Within PBEsol on HSE06 geometries, C on O's site next to Cl on O's site in monoclinic ZrO2 (space group P21/c) (charge -2, spin 1/2, on the O site with 4 Zr at a mean 2.21 Å and the O site with 3 Zr at a mean 2.09 Å, about C1 symmetry, nucleus: Zr with 7 O at 2.06 to 2.29 Å, 5.55 Å from the atom with the most spin) (remark: hardly checked against measurements for such a metal; much of the isotropic part may be the PAW potential's error; the isotropic part is numerically unsure by about 3 MHz; the orbital term is left out, and may be large; the isotropic part lacks core polarization) is found to have a ⁹¹Zr isotropic hyperfine coupling constant of -6.25 MHz.